DFT results

Compound & Space group & Theory & Remark & Density of states within about 0.2 eV of the Fermi level [states/eV per atom] \\
\hline
La5Cu4Al & P4/mmm & OFR2 & doubtful & 0.772 \\